DFT results

H interstitial in amorphous In-Ga-Mg-O (In:Ga:Mg = 1:1:1) (mean over O sites coordinated by 2 In and 1 Mg) was studied in DFT-r2SCAN (remark: a learned potential made the glass; not checked against measurements), where its ΔE_site relative to the average oxygen site (charge +1) equals -0.31 eV.
Within DFT-r2SCAN, H interstitial in amorphous In-Sn-Zn-O (In:Sn:Zn = 1:1:1) (O bonded to In ×1, Sn ×1 and Zn ×2, mean of such sites) (remark: a learned potential made the glass; not checked against measurements) is found to have a ΔE_site relative to the average oxygen site (charge +1) of -0.08 eV.